Simulation summary

## TiO₂(110) (P4₂/mnm)/hexagonal InGaO₃(0001) heterostructure
r²SCAN+rVV10 with HSE06 band edges results
valence band discontinuity ΔE_v (positive if higher in the film): 0.603 eV
conduction band discontinuity ΔE_c (positive if higher in the film): 0.681 eV

## rhombohedral RbNdS₂(101̄4)/rhombohedral RbHoSe₂(101̄4) heterostructure
r²SCAN+rVV10 with HSE06 band edges results
remark: 4f levels left out
valence band discontinuity ΔE_v (positive if higher in the film): -0.931 eV
conduction band discontinuity ΔE_c (positive if higher in the film): -0.419 eV

## tetragonal LaOBr(001)/hexagonal MoTe₂(0001) heterostructure
r²SCAN+rVV10 with HSE06 band edges results
valence band discontinuity ΔE_v (positive if higher in the film): -2.72 eV
conduction band discontinuity ΔE_c (positive if higher in the film): 1.10 eV

## cubic CdSe(110)/pyrochlore Gd₂Ti₂O₇(110) heterostructure
r²SCAN+rVV10 with HSE06 band edges results
remark: 4f levels left out
valence band discontinuity ΔE_v (positive if higher in the film): 2.07 eV
conduction band discontinuity ΔE_c (positive if higher in the film): -1.03 eV

## rhombohedral NaNO₃(101̄4)/monoclinic InTaO₄(110) heterostructure
r²SCAN+rVV10 with HSE06 band edges results
valence band discontinuity ΔE_v (positive if higher in the film): -1.56 eV
conduction band discontinuity ΔE_c (positive if higher in the film): -1.79 eV

## R-3c Al2O3(01-12) on Pnma SnSe(100), fit 2
r²SCAN+rVV10 with HSE06 band edges results
valence band discontinuity ΔE_v (positive if higher in the film): -3.62 eV
conduction band discontinuity ΔE_c (positive if higher in the film): 3.59 eV

## cubic SrS(100)/tetragonal CuInSe₂(110) heterostructure
r²SCAN+rVV10 with HSE06 band edges results
valence band discontinuity ΔE_v (positive if higher in the film): -0.650 eV
conduction band discontinuity ΔE_c (positive if higher in the film): 2.02 eV

## cubic CuCl(100)/cubic LaAlO₃(100) heterostructure, fit 3
r²SCAN+rVV10 with HSE06 band edges results
valence band discontinuity ΔE_v (positive if higher in the film): 1.88 eV
conduction band discontinuity ΔE_c (positive if higher in the film): -0.622 eV

## Fm-3m KCl(110) on R-3m Sr2NI(10-14)
r²SCAN+rVV10 with HSE06 band edges results
valence band discontinuity ΔE_v (positive if higher in the film): -3.84 eV
conduction band discontinuity ΔE_c (positive if higher in the film): -0.0441 eV

## cubic SrF₂(110)/orthorhombic MgB₇(010) heterostructure
r²SCAN+rVV10 with HSE06 band edges results
valence band discontinuity ΔE_v (positive if higher in the film): -6.20 eV
conduction band discontinuity ΔE_c (positive if higher in the film): 0.720 eV

## trigonal MgI₂(0001)/rhombohedral InSe(0001) heterostructure
r²SCAN+rVV10 with HSE06 band edges results
valence band discontinuity ΔE_v (positive if higher in the film): -1.05 eV
conduction band discontinuity ΔE_c (positive if higher in the film): 1.96 eV

## cubic NaCl(110)/tetragonal AgYTe₂(100) heterostructure
r²SCAN+rVV10 with HSE06 band edges results
valence band discontinuity ΔE_v (positive if higher in the film): -3.32 eV
conduction band discontinuity ΔE_c (positive if higher in the film): 1.93 eV

## F-43m ZnS(110) on Fddd Sc2S3(001)
r²SCAN+rVV10 with HSE06 band edges results
valence band discontinuity ΔE_v (positive if higher in the film): -0.157 eV
conduction band discontinuity ΔE_c (positive if higher in the film): 1.31 eV

## Pnma YScO3(100) on P-4m2 Ga2AsP(112) [zincblende (110)]
r²SCAN+rVV10 with HSE06 band edges results
valence band discontinuity ΔE_v (positive if higher in the film): -3.04 eV
conduction band discontinuity ΔE_c (positive if higher in the film): 1.50 eV

## tetragonal SnO₂(100)/trigonal GaPO₄(0001) heterostructure, fit 2
r²SCAN+rVV10 with HSE06 band edges results
valence band discontinuity ΔE_v (positive if higher in the film): 0.874 eV
conduction band discontinuity ΔE_c (positive if higher in the film): -2.99 eV

## rhombohedral Al₂O₃(0001)/rhombohedral KHoS₂(0001) heterostructure
r²SCAN+rVV10 with HSE06 band edges results
remark: 4f levels left out
valence band discontinuity ΔE_v (positive if higher in the film): -1.36 eV
conduction band discontinuity ΔE_c (positive if higher in the film): 3.66 eV

## cubic LiCl(100)/hexagonal BN(0001) heterostructure
r²SCAN+rVV10 with HSE06 band edges results
valence band discontinuity ΔE_v (positive if higher in the film): -1.21 eV
conduction band discontinuity ΔE_c (positive if higher in the film): 1.16 eV

## ε-GaSe(0001)/hexagonal WSe₂(0001) heterostructure
r²SCAN+rVV10 with HSE06 band edges results
valence band discontinuity ΔE_v (positive if higher in the film): -0.354 eV
conduction band discontinuity ΔE_c (positive if higher in the film): 0.0112 eV

## trigonal La₂O₃(0001)/rhombohedral RbHoS₂(0001) heterostructure
r²SCAN+rVV10 with HSE06 band edges results
remark: 4f levels left out
valence band discontinuity ΔE_v (positive if higher in the film): -3.31 eV
conduction band discontinuity ΔE_c (positive if higher in the film): -1.20 eV

## P-4m2 InGaP2(112) [zincblende (110)] on Fd-3m La2Zr2O7(110)
r²SCAN+rVV10 with HSE06 band edges results
valence band discontinuity ΔE_v (positive if higher in the film): 2.80 eV
conduction band discontinuity ΔE_c (positive if higher in the film): -0.963 eV

## orthorhombic BaCl₂(001)/hexagonal CdS(101̄0) heterostructure
r²SCAN+rVV10 with HSE06 band edges results
valence band discontinuity ΔE_v (positive if higher in the film): -1.61 eV
conduction band discontinuity ΔE_c (positive if higher in the film): 2.45 eV

## defect chalcopyrite ZnIn₂Se₄(100)/tetragonal Cu₂CdSnS₄(001) heterostructure
r²SCAN+rVV10 with HSE06 band edges results
valence band discontinuity ΔE_v (positive if higher in the film): -1.65 eV
conduction band discontinuity ΔE_c (positive if higher in the film): -0.903 eV

## cubic CeO₂(111)/trigonal La₂O₃(0001) heterostructure
r²SCAN+rVV10 with HSE06 band edges results
valence band discontinuity ΔE_v (positive if higher in the film): 0.277 eV
conduction band discontinuity ΔE_c (positive if higher in the film): -1.52 eV

## Fm-3m Na2Te(110) on I4/mmm KAgO(110)
r²SCAN+rVV10 with HSE06 band edges results
valence band discontinuity ΔE_v (positive if higher in the film): 0.839 eV
conduction band discontinuity ΔE_c (positive if higher in the film): 0.599 eV